DFT results

Crystal  Space group  Case  Method  Remark  Result
a-SiO$_2$ with a surface OH coverage of 4.1 per nm²  -  TiBr4 adsorbed, lateral cell area 1.45 nm², under 10 Pa of gas  transition-state theory on ωB97M-V//r2SCAN+rVV10  not checked against measurements; one patch of a glass that a learned potential made; the reference surface relaxed to a lower form; the slab has a lower form  log10 of the equilibrium fractional coverage by the intact molecule, ignoring reactions (250 °C) -7.0
indium gallium zinc oxide  R3m, no. 160  zinc-site chromium  DD-RSH-CAM  a charge may not be stable; the carriers may be the host's own; a further charge may be stable; this method missed its lab check  highest stable charge 4 e
freestanding ($\bar{1}$11)-oriented monoclinic HfO$_2$ (P21/c) thin film with a thickness of 4 cation layers  -  no adsorbates  r2SCAN+rVV10  not checked against measurements  mean cation Bader charge in cation layer 1 (counted from the surface, mean of both faces) 2.62 e; mean cation Bader charge in cation layer 2 (counted from the surface, mean of both faces) 2.66 e